At the DFT (PBEsol) level, Mg<sub>4</sub>Ge<sub>2</sub>SnSiN<sub>8</sub> (C2) (remark: doubtful: it relaxed to a cell whose proportions differ from the given one's by over 8%) shows a hole mass (harmonic mean over directions) of 0.643 m_e and an energy of mixing from Mg2GeSiN4 and Mg2GeSnN4 in the I-4 structure of 23.30 meV/atom.